Calculated properties

At the DFT-PBEsol level, FeNiGa2 (P4/mmm) shows a volume per atom of 11.7 Å^3/atom. According to DFT-PBEsol, MgYRh2Sn2 (P-3m1) has a wavenumber of the lowest-lying optical phonon at the Brillouin zone centre (negative if imaginary) of 89.82 cm^-1.